DFT results

| compound | symmetry | system | method | result |
|---|---|---|---|---|
| Sr2MnO3 | Immm | +1% uniaxial strain along [010] | PBEsol | electronic DOS in a window of about ±0.2 eV centered on the Fermi energy 0.188 states/eV per atom; spin polarisation of the electronic states near the Fermi level -21.95 %; max. atomic spin moment m_s 2.787 μ_B; E(ε) − E(0) 0.957 meV atom⁻¹; uniaxial stress (tension positive) 1.960 GPa |
| Ta2NbPd | P4/mmm | - | r²SCAN-L | electronic DOS in a window of about ±0.2 eV centered on the Fermi energy 0.957 states/eV per atom; average electron speed at the Fermi level 3.646 10⁵ m/s |
| intermetallic BaCdIn3 | I-4m2 | uniaxially strained by -2% along [100] | SG4 | electronic DOS in a window of about ±0.2 eV centered on the Fermi energy 0.317 states/eV per atom |
| CaC2-type YC2 | - | uniaxially strained by -2% along [110] | LDA+SOC | electronic DOS in a window of about ±0.2 eV centered on the Fermi energy 0.263 states/eV per atom; average electron speed at the Fermi level 9.077 10⁵ m/s |
| Ga2NSb | Pmc21 | - | SOGGA | electronic DOS in a window of about ±0.2 eV centered on the Fermi energy 0.231 states/eV per atom |
| BaSrCu3O5 (barium strontium copper oxide) | Amm2 | biaxial ε_∥ = -1%, (001) plane | PBEsol | electronic DOS in a window of about ±0.2 eV centered on the Fermi energy 0.325 states/eV per atom; E(ε) − E(0) 1.420 meV atom⁻¹; mean in-plane normal stress in the tension-positive convention -1.602 GPa |
| TaNbP2 (tantalum niobium phosphide) | Pmm2 | - | HSE06 | electronic DOS in a window of about ±0.2 eV centered on the Fermi energy 0.068 states/eV per atom; VRH shear modulus G 126.4 GPa; modulus of elasticity (Hill average) 317.4 GPa; Poisson's ratio from the Hill-averaged bulk and shear moduli 0.255; aggregate compressional wave velocity V_P 6.566 km/s; shear sound speed (polycrystalline) 3.764 km/s |
| PdTe | Cmcm | - | HISS+SOC | electronic DOS in a window of about ±0.2 eV centered on the Fermi energy 0.301 states/eV per atom; average electron speed at the Fermi level 6.515 10⁵ m/s |